{"compound": "LaY4N5", "space_group": "R-3m", "system": "O substituting for N (site 2 of 3), 1 in 15", "method": "MACE-MPA-0 (machine-learned potential)", "substitution energy E_sub [eV]": -3.59}